DFT results

NbOCl2 (C2, #5) by r2SCAN, static, by perturbation theory -> largest zero-frequency second-harmonic coefficient d for co-polarized fields 24.93 pm/V, static powder d_eff 10.31 pm/V
MnGe3O8 (Cmmm, #65), temperature: 300, mass of: Mn, mass: 28.0 by Boltzmann equation in r2SCAN, with Mn's mass set to 28 (remark: without scattering by spins) -> Tr(κ_ph)/3 at T = 300 K from the phonon Boltzmann equation at the r2SCAN level, with one atomic species assigned a different mass 36.30 W m⁻¹ K⁻¹, lattice thermal conductivity along the most conductive direction at 300 K (BTE, r2SCAN, atomic mass of one element changed) 44.13 W m⁻¹ K⁻¹, lowest directional κ_L at 300 K (r2SCAN, phonon BTE, mass of one element altered) 30.74 W m⁻¹ K⁻¹, lattice thermal conductivity anisotropy κ_max/κ_min at 300 K with one element's mass changed (BTE, r2SCAN) 1.44, isotopically pure average lattice thermal conductivity at 300 K (r2SCAN, BTE, one element's mass changed) 37.94 W m⁻¹ K⁻¹, κ_L along a at 300 K (BTE, r2SCAN, one element's mass modified) 34.02 W m⁻¹ K⁻¹
SnHfS4 (P2/m, #10) by HSE06+D3 -> magnetic moment per atom 0.0 μB/atom
CoGe (P-62m, #189) by r2SCAN -> shear modulus G 100 GPa, Young modulus 252 GPa
YAlB4 (Cmmm) by r2SCAN -> magnetic moment per atom 0.0 μB/atom
TaCdBa2O6(3 3 1) surface (Fm-3m, #225), another cut by r2SCAN -> γ_surf 1.0 J/m2
Au3AgI4 (C2, #5) by HSEsol -> ΔH_f -0.1 eV/atom
WAuCuTe4 (P21/m, #11) by HSE06 -> theoretical E_gap 0.0 eV
CrFe2B12 (Pnnm) by r2SCAN -> V/N 7 A^3/atom
KNaCaCuO2 (I-4m2) by r2SCAN -> bulk modulus K 56 GPa
Cr2ScNdB8 (Amm2, #38) by r2SCAN -> V/N 10 A^3/atom
AlNiNb6 (Pm-3, #200) by r2SCAN -> V/N 17 A^3/atom